DFT results

Compound & Space group & Method & Result \\
\hline
CaCuAs$_{2}$O$_{7}$ & P2$_{1}$/c & r2SCAN shifted to the HSE06 gap & refractive index at long wavelengths 1.75; electronic permittivity 3.06; refractive index at 589 nm 1.77; birefringence at long wavelengths 0.089; birefringence at 589 nm 0.102; Abbe number 43 \\
Sc-Ni-Pt compound ScNi$_{4}$Pt & F$\bar{4}$3m & DFT (r2SCAN) & magnetisation 0.29 T; spin polarisation at Fermi level -66 % \\
La-Au-Ga compound La$_{2}$Au$_{3}$Ga$_{5}$ & Ibam & DFT (r2SCAN) & interband ε2 (3 eV) 14; interband ε2 (5 eV) 7.2 \\
palladium zinc antimonide Pd$_{9}$ZnSb$_{2}$ & P4/mmm & DFT (r2SCAN) & volume 15.7 Å³ per atom \\